{"formula": "Al3AuHf2 (10-11) surface", "sg": "R-3m", "xc": "DFT (r2SCAN)", "surface energy σ [J m-2]": 1.77}
{"formula": "Cu2Sr4O7 (111) surface", "sg": "C2/m", "xc": "DFT (r2SCAN)", "remark": "may be polar", "surface energy σ [J m-2]": 0.76}
{"formula": "Ti7Ga2O6 (20-1) surface", "sg": "C2/m", "xc": "DFT (r2SCAN)", "surface energy σ [J m-2]": 1.21}
{"formula": "NiGeB2O6 (2-1-16) surface", "sg": "R-3", "xc": "r²SCAN+U+rVV10", "surface energy σ [J m-2]": 1.49}
{"formula": "Ru4U2Dy3 (310) surface", "sg": "C2/m", "xc": "DFT (r2SCAN)", "surface energy σ [J m-2]": 1.19}
{"formula": "ZnAg2SiTe4 (101) surface", "sg": "I-4", "xc": "r²SCAN+rVV10", "surface energy σ [J m-2]": 0.41}
{"formula": "ordered GeSe0.75S0.25 (100) surface", "sg": "Pm", "xc": "DFT (r2SCAN)", "surface energy σ [J m-2]": 0.19}
{"formula": "AuRhNb6 (312) surface", "sg": "Pm-3", "xc": "DFT (r2SCAN)", "surface energy σ [J m-2]": 2.52}
{"formula": "Nb4O5 (111) surface", "sg": "P4_2/nmc", "xc": "DFT (r2SCAN)", "surface energy σ [J m-2]": 1.88}
{"formula": "Hf5Ga2N3 (01-12) surface", "sg": "R-3m", "xc": "DFT (r2SCAN)", "surface energy σ [J m-2]": 1.69}
{"formula": "Cd8Hg15Mg8BaS32 (114) surface", "sg": "I-4", "xc": "DFT (r2SCAN)", "surface energy σ [J m-2]": 0.34}
{"formula": "La2Ni21B6", "sg": "Fm-3m", "case": "(111) surface", "xc": "DFT (r2SCAN)", "surface energy σ [J m-2]": 1.77}